Ag atom inserted into amorphous Ta36Si14N50, relaxed from the largest voids, site-averaged by PBEsol on r2SCAN geometries (remark: the same calculation in r2SCAN missed its lab check; a learned potential made the glass; other atoms move most in some hops; some hops don't start from their lowest state; the glass settled further at some sites; an estimate, as the glass settled further at some sites; single hops understate the barrier to diffusion) -> solution energy at the transition state of the lowest-barrier hop (bulk Ag reference) 2.96 eV
Be atom inserted into amorphous Ta4N5, relaxed from the largest voids, site-averaged by RPBE on r2SCAN geometries (remark: the same calculation in r2SCAN missed its lab check; a learned potential made the glass; an estimate, as the glass settled further at some sites; single hops understate the barrier to diffusion) -> solution energy at the transition state of the lowest-barrier hop (bulk Be reference) 0.79 eV
W atom inserted into amorphous Ti37Al27C36, relaxed from the largest voids, site-averaged by RPBE on r2SCAN geometries (remark: the same calculation in r2SCAN missed its lab check; a learned potential made the glass; an estimate, as the glass settled further at some sites; other atoms move most in some hops; single hops understate the barrier to diffusion) -> solution energy at the transition state of the lowest-barrier hop (bulk W reference) 2.22 eV